Crystal & System & Method & Remark & Quadrupole coupling C_Q of ⁷¹Ga [MHz] \\
\hline
amorphous InGaZnO4 & Ga atom (bonded to 4 O; 3.32 Å from the defect) at an O vacancy (charge 0; the missing O was bonded to 1 In and 3 Zn; nearest metals Zn at 1.6 Å, Zn at 1.8 Å, In at 1.9 Å, Zn at 2.5 Å and Ga at 3.3 Å) & HSE06 on r²SCAN geometries & such values missed their lab check; a learned potential made the glass & 10.1 \\